First-principles data

a shorted capacitor of wurtzite GaN (0001) between NiO2-ended LaNiO3(001) electrodes, 8 cation planes thick, cubic perovskite LaNiO3 strained to fit the film, single domain, at the interface that the polarization points toward / r2SCAN+rVV10 (remark: not checked against measurements; an electrode reconstructed; an interface reacted) / distance between the film's outermost cation plane and the first electrode plane 1.98 Å / first-layer buckling of the electrode 0.58 Å / σ_Bader (electrode half next to the interface) -5.36 e/nm² / mean Bader charge q_Bader of the film's outermost N -1.59 e / largest outward offset of the film's N from its terminal cation layer -0.58 Å
A-type La₂O₃, Ge substituting for La next to Ge substituting for La, charge -1, spin 1/2, about C1 symmetry, nucleus: La with 7 O at 2.33 to 2.88 Å, 3.81 Å from the atom with the most spin / PBEsol on HSE06 geometries (remark: this charge is never the stable one; the isotropic part lacks core polarization) / ¹³⁹La isotropic hyperfine coupling constant 54.0 MHz / anisotropic ¹³⁹La hyperfine coupling constant b (A∥ = a + 2b) 3.35 MHz
a free-standing (0001) film of 6 cation layers cut from hexagonal (P-3m1) La2O3, indexed on a 3.9 × 3.9 × 6.1 Å cell, 2×2 cell, bare, doped with 1 Si for La and 1 N for O per 53 Å² cell, dopants in the outermost cation layer / PBEsol on r2SCAN+rVV10 geometries (remark: not checked against measurements; includes a lasting rearrangement of the host) / solution energy (taking up α-cristobalite and NH3 and giving off hexagonal La2O3 and H2O) 1.422 eV per Si / ΔE_vac(doped) − ΔE_vac(undoped) with ΔE_vac taken as dopant-side face minus far face -0.44 eV
amorphous InGaZnO4, O atom (bonded to 1 In, 2 Ga and 1 Zn; 3.11 Å from the defect) at an O vacancy holding one H (charge -1; as H on metal; the missing O was bonded to 1 In and 2 Ga; nearest metals Ga at 1.7 Å, Ga at 1.8 Å, In at 2.4 Å, Zn at 2.8 Å and Zn at 3.2 Å) / r2SCAN meta-GGA (remark: such values missed their lab check; a learned potential made the glass; metals trap two of the electrons, and in HSE06 such forms are almost never as stable as charge +1) / ¹⁷O quadrupole coupling constant (C_Q) 3.64 MHz / η (EFG) 0.86
interfacial Ta in the Rh(111)/N-TiN(111) coincidence interface (N-terminated TiN), substituting on the most compressed Rh site, one solute atom per 1.00 nm², matched at 16:13 surface cells, rotated by 13.9°, TiN strained by -0.4% and -0.4% / r2SCAN meta-GGA (remark: not checked against measurements; an idealized interface, with no sites tried inside the TiN) / dopant or impurity segregation energy, bulk Rh substitutional site as zero (negative if trapped) -0.62 eV
ordered Hf₀.₅Zr₀.₅O₂ (space group Pc), C substituting for O next to W substituting for Hf, an ordered alloy, in its lowest form at each charge / HSE06 hybrid DFT (remark: the supercell may bias an open shell's anisotropy; not checked against measurements) / strain derivative of the defect formation energy, dE_f/dε, for biaxial tension in the (001) plane, q = -1, E_F at the VBM -72 meV/% / strain derivative of the defect formation energy under uniaxial tension along [100], charge state -1, Fermi level at the VBM -8 meV/%
ZrSiO₄ (space group I4₁/amd), P substituting for Si next to a Si vacancy, charge 0, spin 1/2, about Cs symmetry / DD-PBE0 on HSE06 geometries / total oxygen spin population 1.02 electrons / total phosphorus spin population 0.00 electrons / total silicon spin population 0.00 electrons / total zirconium spin population -0.02 electrons
decomposition of adsorbed RhCl(PF₃)₂ to adsorbed RhCl(PF₃) and adsorbed PF₃ on the Rh(100) surface / RPBE//rev-vdW-DF2 (remark: a bond is so stretched that an adsorbate may be little more than its pieces; it probably has a faster way to split) / intrinsic activation energy of the surface step, from the adsorbed reactant 0.07 eV